We ran r2SCAN on orthorhombic ZnCuMg [Imma, #74] and found that its mean Bader basin volume V_Bader of Mg is 6.3 Å^3, its mean Bader basin volume V_Bader of Cu is 19.2 Å^3 and its mean Bader basin volume V_Bader of Zn is 19.0 Å^3.